Simulation summary

Within r²SCAN+rVV10, CsLaP2O7 [P4/mmm] (remark: doubtful: it includes the strain energy of another functional's geometry) is found to have a formation energy from the elements of -2.38 eV atom⁻¹.